Calculations on F interstitial near the amorphous Al$_2$O$_3$/amorphous InGaZn$_4$O$_7$ interface (7.0 Å into the amorphous InGaZn4O7 from interface 1, bonded to 1 In + 1 Zn at charge +1, bonded to 1 In + 1 Zn at charge -1, Fermi level at the VBM of amorphous InGaZn4O7, against F2 molecules) with HSE06 (remark: one site in one model; not checked against measurements) yield a formation energy (charge +1) of -3.47 eV, a formation energy (charge 0) of -1.80 eV and a formation energy (charge -1) of -0.91 eV. Calculations on Ga_Hf defect near the interface between amorphous HfO$_2$ and the amorphous InGaZnO$_4$ beneath it (0.6 Å into the amorphous HfO2 from interface 2, at a site bonded to 8 O, Fermi level at the VBM of amorphous InGaZnO4, against α-Ga and hcp Hf) with r2SCAN (remark: one site in one model; not checked against measurements) yield a formation energy (charge +1) of 6.63 eV, a formation energy (charge 0) of 7.24 eV and a formation energy (charge -1) of 7.97 eV. With HSE06, we obtain for interstitial O near the interface of SiO$_2$ with the ±c faces of 4H-SiC (2.0 Å into the amorphous SiO2 from interface 2, the C face, (000-1), of 4H-SiC against SiO2, bonded to 1 O + 1 Si at charge 0, bonded to 2 Si at charge -2, Fermi level at the VBM of 4H-SiC, against O2 molecules) (remark: one site in one model; not checked against measurements) a formation energy (charge 0) of 1.41 eV. With rev-vdW-DF2, we obtain for CH3CHCCHCCHCH adsorbed on Co/Si-terminated CoSi2(110) (remark: this method missed its lab check) a formation energy (against CH4(g) and H2(g)) of 5.91 eV.